Calculated properties

Calculations on ZrTi3Ru4 (Pmmm) with r2SCAN yield a second-order elastic constant C11 of 416 GPa, a second-order elastic constant C12 of 115 GPa, a second-order elastic constant C13 of 117 GPa, a second-order elastic constant C22 of 354 GPa, a second-order elastic constant C23 of 181 GPa and a second-order elastic constant C33 of 351 GPa.

With HSE06, we obtain for CsScTe2 (R-3m) a calculated minimum direct band gap of 2.15 eV, a calculated energy gap including spin-orbit interaction of 1.21 eV and a calculated minimum vertical band gap in the presence of SOC of 1.83 eV.

With r2SCAN+rVV10, we obtain for Cu2ScTe3 (P21/m) a plasma frequency of 2.46 eV, a √⟨v_F²⟩ of 4.22 ×10⁵ m/s, an electrical resistivity times electron MFP of 35.9 ×10⁻¹⁶ Ω m², a min. plasma freq. of 1.37 eV, a maximum plasma frequency of 3.47 eV and a product of bulk resistivity and mean free path (ρ_0λ) along the optimal axis of 18.7 ×10⁻¹⁶ Ω m².

With r2SCAN, we obtain for LaYMn2Si4 (Pm) an elastic shear modulus of 65.0 GPa, an elastic modulus of 157 GPa, a Poisson coefficient of 0.21, a theoretical density of 5.06 g/cm3, a K of 90.4 GPa and an elastic anisotropy (universal index) of 0.30.

Calculations on C13H8Br3NO (P-1) with r2SCAN+rVV10 yield an energy above the hull (EAH) of 293 meV/atom, a cohesive energy per atom of 5.06 eV atom⁻¹ and a theoretical density of 2.29 g/cm3.

With r2SCAN, we obtain for Zr6RhAs2 (P-62m) a Zr-4d N(E_F) per eV per Zr atom of 0.91, a Rh-4d N(E_F) per eV per Rh atom of 0.31, an As-4s N(E_F) per eV per As atom of 0.009 and an As-4p N(E_F) per eV per As atom of 0.080.

Calculations on Li2SnP2O7 (P-1) with r2SCAN yield an average electron effective mass of 1.00 m₀.

With r2SCAN, we obtain for Mn5Si3 (I4/mcm) (remark: metallic, and in good metals electrons carry most of the heat) a B/G of 1.66, a longitudinal sound velocity of 6.03 km s⁻¹, a transverse elastic wave velocity v_t of 3.48 km s⁻¹, an average sound speed v_avg of 3.87 km s⁻¹, a Debye temperature θ_D of 495 K and a minimum phonon thermal conductivity of 1.3 W/(m K).